the Co-Cu-Pd compound CoCu$_{5}$Pd$_{3}$ [Imm2, #44] was studied in MACE-MPA-0 (machine-learned potential), where its volume equals 13.2 Å³/atom.